DFT results

TiPdSi2 in Pmn21, (100) surface, 7.8 Å film
functional: DFT (PBEsol)
⟨d_NN⟩: 2.494 Å
film thickness measured between the outermost atomic centers: 6.080 Å
minimum nearest-neighbour distance: 2.450 Å

RuNiSi4 in C2/m, (100) surface, 6.3 Å film
functional: DFT (PBE)
⟨d_NN⟩: 2.351 Å
film thickness measured between the outermost atomic centers: 4.532 Å
minimum nearest-neighbour distance: 2.319 Å